## ZnRuO4 (I-4, no. 82)
r2SCAN meta-GGA results
net magnetic moment: 0.00 μB per atom

## NbWNi6 (Pmm2, no. 25)
r2SCAN meta-GGA results
net magnetic moment: 0.00 μB per atom